First-principles data

| Compound | System | Functional | Remark | Segregation energy from its most stable site in bulk Rh (negative if bound) (most stable site) [eV] |
|---|---|---|---|---|
| Cu at the Σ5 (210)[001] symmetric tilt grain boundary in fcc Rh | 1.24 solute atoms per nm² | r2SCAN | this method missed its lab check | -0.21 |